1. ZrGa2 (#194), (10-11) surface: r2SCAN surface energy γ 1.49 J/m2
2. WMo2Ni3Pd3 (Ama2), (100) surface, no spin: r2SCAN surface energy γ 2.14 J/m2
3. Mg27Cd8SnTe36 (#6), (0 1 0) surface: r2SCAN surface energy γ 0.30 J/m2
4. CdZn3Sn4N8 (#81), (1 1 1) surface: r²SCAN+rVV10 (remark: may be polar) surface energy γ 2.06 J/m2
5. In8Ge6BPO28 (#8), (0 1 0) surface: r2SCAN surface energy γ 1.44 J/m2
6. TiP-type zirconium monoarsenide, (20-21) surface: r2SCAN surface energy γ 1.29 J/m2
7. copper aluminum dioxide (#33), (1 1 0) surface: r2SCAN surface energy γ 1.14 J/m2
8. Bi2B3Br3 (#140), (3 1 0) surface: r²SCAN+rVV10 (remark: perhaps lowered by a distortion) surface energy γ 0.18 J/m2